DFT results

r2SCAN run on oxygen vacancy (V_O) in the vicinity of the HfO2/Si(001) interface, 6.5 Å into the amorphous HfO2 from interface 1, the upper (001) face of Si against HfO2, total charge 0, reaction: the O vacancy + H2 → 2 H on its cations (remark: one path at one site in one model; the H2 is bound to the site; a doubtful saddle; no saddle lies above both ends; not checked against measurements) finished: activation energy of the reverse reaction = 1.96 eV
HISS run on near-interface C dangling bond with three Si neighbours in SiO2 on the polar 4H-SiC surfaces, 0.8 Å into the 4H-SiC from interface 2, the C face, (000-1), of 4H-SiC against SiO2, total charge 0, reaction: C-H + HCl → C-Cl + H2 (remark: one path at one site in one model; the products have a lower arrangement; not checked against measurements) finished: activation energy of the reverse reaction = 1.78 eV
HSE06-D3(BJ)//r2SCAN+rVV10 run on bare α-quartz SiO2(0001), closed by siloxane bridges, reaction ZrCp(NMe2)3 → Zr(C5H5)(NMe2)2* + NMe2* (dissociative adsorption), 1.44 nm² cell (remark: r2SCAN+rVV10 missed its lab check on barriers; another bond may react more easily; may be largely strain; the saddle may be that of another motion) finished: reverse activation barrier from an intermediate = 0.05 eV
r2SCAN run on an N vacancy near the interface of Al2SiO5 on GaN(0001), 4.1 Å into the GaN from interface 1, the Ga face, (0001), of GaN against Al2SiO5, total charge +1, reaction: the N vacancy + H2 → 2 H on its cations (remark: one path at one site in one model; the H2 is bound to the site; more than one step, with one saddle converged; not checked against measurements) finished: activation energy of the reverse reaction = 1.81 eV
rev-vdW-DF2//r2SCAN+rVV10 run on (2×1) Si(100) with Cl on every dimer atom, one each, etch step (*Ge)2(*GeCl)SiCl + Cl(g) → (*Ge)(*GeCl)SiCl2 + *Ge• (Cl• breaking the Si-Ge back bond, from the Si side; Ge in place of three of the site's Si neighbours), 1.18 nm² supercell (remark: r2SCAN+rVV10 missed its lab check on barriers; its electronic state is in doubt; semilocal DFT tends to lower or remove radicals' barriers; the saddle covers only part of the step; the saddle may be that of another motion) finished: reverse activation energy from an intermediate = 0.40 eV
RPBE run on Ge dangling bond back-bonded to two Ge and one O near the Al2O3/Ge(001) interface, 0.3 Å into the Ge from interface 2, the lower (001) face of Ge against Al2O3, total charge 0, reaction: Ge-H + HF → Ge-F + H2 (remark: one path at one site in one model; the products have a lower arrangement; not checked against measurements) finished: activation energy of the reverse reaction = 0.56 eV
RPBE//r2SCAN+rVV10 run on uncovered GaN(10-10) surface, reaction WF6 → WF5* + F* (dissociative adsorption), 0.99 nm² supercell (remark: r2SCAN+rVV10 missed its lab check on barriers; a higher saddle may lie on the way; the saddle covers only a later part of the step; the saddle covers only part of the step) finished: reverse reaction barrier = 0.17 eV
HSE06 run on O3≡Ge• dangling bond near the GeO2/Ge(001) interface, 3.7 Å into the amorphous GeO2 from interface 2, total charge 0, reaction: Ge• + H2O → Ge-OH + H (remark: one path at one site in one model; the released atom ends up bonded, not free; not checked against measurements) finished: activation energy of the reverse reaction = 1.61 eV
r2SCAN+rVV10 run on adsorbate-free AlN(10-10), reaction GaCl3(g) → GaCl2* + Cl* (dissociative adsorption; GaCl2 goes to the N atom and Cl to the Al atom) at two bonded surface atoms (bare Al and bare N), 1.23 nm² supercell (remark: this method missed its lab check on barriers; a higher saddle may lie on the way; the saddle covers only a later part of the step; the saddle covers only part of the step; the saddle may be that of another motion) finished: reverse reaction barrier = 0.25 eV
HSE06-D3(BJ)//r2SCAN+rVV10 run on β-Si3N4(0001) terminated with 6.0 NH2/nm² and 6.0 NH/nm², etch step (*N)2(*NH)Si(NH2) + HF(g) → (*N)(*NH)SiF(NH2) + *NH (HF breaking the Si-N back bond (to *N)), 1.50 nm² supercell (remark: r2SCAN+rVV10 missed its lab check on barriers; a higher saddle may lie on the way) finished: E_a,rev = 1.18 eV
r2SCAN+rVV10 run on Y2O3(111) (bixbyite, hydroxylated, 3.1 bridging OH per nm²), reaction O-H* + O-Y(MeCp)2* → (O)2Y(MeCp)* + MeCpH (later ligand exchange; following O-H* + Y(MeCp)3 → O-Y(MeCp)2* + MeCpH; the grafted Y is bonded to one O and one OH of the surface), cell area 1.94 nm² (remark: this method missed its lab check on barriers) finished: transition-state energy relative to the adsorbed products = 0.16 eV
r2SCAN+rVV10 run on a Ga dangling bond (backed by three As) near the interface of Al2O3 on In0.5Ga0.5As(110), 1.2 Å into the In0.5Ga0.5As from interface 1, the upper (110) face of In0.5Ga0.5As against Al2O3, total charge 0, reaction: Ga-H + H2O → Ga-OH + H2 (remark: one path at one site in one model; the products have a lower arrangement; not checked against measurements) finished: activation energy of the reverse reaction = 0.86 eV, reaction energy (negative = exothermic) = -0.04 eV
RPBE//r2SCAN+rVV10 run on hydroxylated tetragonal SrTiO3 (001), SrO termination, with bridging OH (shared by two Sr) at 3.3 per nm² and lattice OH at 3.3 per nm², etch step *Ti + *OH + HF(g) + NH3(g) → *Ti-F + H2O(g) + NH3(g) (HF turning OH into H2O, with NH3 as the proton's relay, with its F going to Ti), 1.21 nm² supercell (remark: not checked against measurements; a higher saddle may lie on the way; the saddle covers only a later part of the step; the saddle covers only part of the step; the surface is metastable, as it has a lower form) finished: E_TS − E_products(ads) = 0.11 eV
HSE06-D3(BJ)//r2SCAN+rVV10 run on sphalerite-type ZnS(110), clean surface, etch step HF(g) → F (on 1 Zn) + H (on 1 S), with the surface's Zn-S parted (HF splitting its H-F bond, starting over Zn and S), 1.22 nm² supercell (remark: not checked against measurements; the product is barely a minimum) finished: E_a,rev = 0.01 eV
r2SCAN+rVV10 run on Ta(110) with 0.8×10¹⁴ F/cm² on its terrace, etch step *TaOF + *F → TaOF2(g) (the Ta is an adatom, and takes F from the terrace), 1.23 nm² supercell (remark: not checked against measurements; a higher saddle may lie on the way; its electronic state is in doubt; the product is barely a minimum) finished: E_TS − E_products(ads) = 0.02 eV
r2SCAN+rVV10 run on a regular O atom near the interface of amorphous Al2O3 on SnO(001), 6.0 Å into the amorphous Al2O3 from interface 1, total charge +1, reaction: O-H → H on another O, sought towards the channel's middle (remark: one path at one site in one model; the products have a lower arrangement; not checked against measurements) finished: activation energy of the reverse reaction = 0.13 eV, reaction energy (negative = exothermic) = 0.46 eV
HSE06-D3(BJ)//r2SCAN+rVV10 run on hydroxylated monoclinic ZrO2(-111) slab with 2.3 terminal OH, 2.3 bridging OH and 2.3 H2O per nm² of surface, etch step *Zr + *OH + HF(g) + HF(g) → *Zr-F + HF(g) + H2O(g) (HF turning OH into H2O, with a second HF as the proton's relay), cell area 1.33 nm² (remark: not checked against measurements; a higher saddle may lie on the way; a lower path may exist; the product is barely a minimum; the saddle covers only a later part of the step; the saddle covers only part of the step) finished: transition-state energy relative to the adsorbed products = 0.00 eV
r2SCAN run on N vacancy near the interface of Al0.5Ga0.5N strained in-plane to the GaN(0001) lattice, 1.0 Å into the Al0.5Ga0.5N from interface 1, the Ga face, (0001), of GaN against Al0.5Ga0.5N, total charge +2, reaction: H in the N vacancy → the vacancy + H on a nearby anion (remark: one path at one site in one model; the products have a lower arrangement; not checked against measurements) finished: activation energy of the reverse reaction = 0.71 eV, reaction energy (negative = exothermic) = 1.59 eV
ωB97M-V//r2SCAN+rVV10 run on bare anatase TiO2(001), etch step Cl2(g) → Cl (on 1 O and 1 Ti) + Cl (on 1 Ti), with the surface's Ti-O parted (Cl2 breaking its Cl-Cl bond), 1.28 nm² cell (remark: not checked against measurements; a higher saddle may lie on the way; a lower path may exist; the saddle covers only a later part of the step; the saddle covers only part of the step; the surface is metastable, as it has a lower form) finished: E_a,rev = 0.64 eV
r2SCAN run on SiO2 layer on Si0.5Ge0.5(001) strained to match silicon in-plane, Si dangling bond (backed by two Si and one Ge, a centre of the Pb family) near the interface, 0.9 Å into the Si0.5Ge0.5 from interface 1, total charge 0, reaction: Si-F + H2O → Si-OH + HF (remark: one path at one site in one model; not checked against measurements) finished: activation energy of the reverse reaction = 0.94 eV
HSE06-D3(BJ)//r2SCAN+rVV10 run on LaF3(0001), ligand transfer F* + SiF2Cl2 → Cl* + SiF3Cl, which hands Cl to a top La atom (originally bonded to 9 F), 1.33 nm² cell (remark: r2SCAN+rVV10 missed its lab check on barriers; a higher saddle may lie on the way; other bonds change too; the saddle covers only part of the step) finished: E_TS − E_products(ads) = 0.75 eV
rev-vdW-DF2//r2SCAN+rVV10 run on bare MgO(100), ligand transfer O* + PF5 → O-PF4* + F*, which hands F to a top Mg atom (originally bonded to 5 O), 1.41 nm² cell (remark: not checked against measurements; a higher saddle may lie on the way; a lower path may exist; includes a rearrangement of the surface; the saddle covers only part of the step; the saddle may be that of another motion) finished: E_a,rev = 0.24 eV
r2SCAN+rVV10 run on otherwise clean InN(10-10) surface, reaction OH* + H* → O* + H2(g) (elimination from an adsorbed fragment; the group's H leaves with the other site's H) at two bonded surface atoms (In-OH and N-H), 1.61 nm² supercell (remark: not checked against measurements; a spin crossing wasn't calculated; its electronic state is in doubt; the path's product lies well above the lowest; the surface rearranged as it relaxed) finished: barrier for the back reaction of the adsorbed products = 0.26 eV
HISS run on O-vacancy defect close to the Al2O3-on-InP(001) interface (InP termination: In), 0.1 Å into the amorphous Al2O3 from interface 1, the upper cation-terminated (001) face of InP against Al2O3, total charge 0, reaction: the O vacancy + H2 → 2 H on its cations (remark: one path at one site in one model; the products have a lower arrangement; not checked against measurements) finished: activation energy of the reverse reaction = 1.27 eV, reaction energy (negative = exothermic) = -0.24 eV